Computed values

| compound | functional | remark | electronic energy of reaction [eV] | Gibbs free energy of reaction at 200 °C and 1 bar partial pressure of each gas [eV] | Gibbs free energy of reaction at 300 °C and 1 bar partial pressure of each gas [eV] | Gibbs free energy of reaction at 400 °C and 1 bar partial pressure of each gas [eV] |
|---|---|---|---|---|---|---|
| reaction 10/3 Al3Ti(s) + TiF4(g) → 13/3 TiAl2(s) + 4/3 AlF3(s) | optB88-vdW//rev-vdW-DF2 | this method missed its lab check, putting depositions too far uphill | -3.87 | -2.68 | -2.45 | -2.23 |